{"compound": "PdTe2", "system": "nanosheet, biaxial strain ε∥ = -1%", "method": "r2SCAN", "remark": "doubtful", "me* [m0]": 1.09}
{"compound": "InAlO3", "space_group": "No. 161", "system": "+1.5% (0001) biaxial strain", "method": "PBE+D3(BJ)", "me* [m0]": 0.26}
{"compound": "GaIn3O6", "space_group": "No. 8", "method": "PBE", "me* [m0]": 0.17}
{"compound": "Ca2LaNbO6", "space_group": "Fm-3m", "method": "PBE", "me* [m0]": 0.66}
{"compound": "InGaN2", "space_group": "No. 156", "system": "+3.6% [0001]/[1-100] shear strain", "method": "LDA", "me* [m0]": 0.07}
{"compound": "MgMnSe2", "space_group": "No. 8", "method": "PBE", "me* [m0]": 3.53}
{"compound": "Sn2SSe3", "space_group": "No. 164", "system": "+1% (0001) biaxial strain", "method": "r²SCAN+D3(BJ)", "me* [m0]": 0.36}
{"compound": "GeSi2N4", "space_group": "No. 6", "system": "at a pressure of 6 GPa", "method": "PBEsol", "me* [m0]": 0.43}
{"compound": "Tl4Au6S5", "space_group": "No. 157", "method": "PBEsol", "me* [m0]": 0.27}
{"compound": "Li2TiWO6", "space_group": "No. 83", "method": "r2SCAN", "me* [m0]": 0.51}
{"compound": "YSc2InN4", "space_group": "R3m", "system": "+1.5% biaxial strain in the (0001) plane, other dimensions held", "method": "PBE", "me* [m0]": 0.44}
{"compound": "SiSn", "space_group": "No. 186", "method": "r2SCAN", "me* [m0]": 0.13}
{"compound": "AlInN2", "space_group": "Cm", "system": "+1.5% biaxial strain in the (001) plane", "method": "LDA", "me* [m0]": 0.16}
{"compound": "AgH4YO4", "space_group": "P2/m", "method": "PBE+D3(BJ)", "me* [m0]": 0.43}
{"compound": "InGaAl2P4", "space_group": "No. 6", "method": "PBEsol", "me* [m0]": 0.26}
{"compound": "GeSiO4", "space_group": "No. 4", "method": "PBEsol", "me* [m0]": 0.55}